Computed values

rev-vdW-DF2//r²SCAN+rVV10 gives initially bare amorphous HfO2, after adsorbing 15.1 HF per nm² (1.20 nm² cell) (remark: a rebuilt layer, which a real surface needn't reach; one patch of a glass that a learned potential made) a vacuum level shift relative to the unmodified surface, referenced to the electrostatic potential deep in the slab of 0.06 eV. HSE06//r²SCAN+rVV10 predicts that bare InP(110) following iodine adsorption, 4.1 × 10¹⁴ cm⁻² I added (1.47 nm² cell) (remark: a rebuilt layer, which a real surface needn't reach; r2SCAN+rVV10 missed its lab check on level shifts) has a vacuum level shift relative to the unmodified surface, referenced to the electrostatic potential deep in the slab of 0.93 eV. HSE06//r²SCAN+rVV10 gives HBr-modified α-Al2O3(1-102) (8.2 molecules/nm² adsorbed on the bare surface) (1.22 nm² cell) (remark: a rebuilt layer, which a real surface needn't reach) a vacuum level shift relative to the unmodified surface, referenced to the electrostatic potential deep in the slab of 2.92 eV. rev-vdW-DF2//r²SCAN+rVV10 predicts that the clean hexagonal La2O3(0001) surface after substitution of 0.8 O nm⁻² by 2 Cl each (1.20 nm² cell) has a vacuum level shift relative to the unmodified surface, referenced to the electrostatic potential deep in the slab of 0.62 eV.